r2SCAN+rVV10 predicts that Rb2Ag2SiS4 [C2/c] has a mean atomic volume of 25.3 Å³/atom.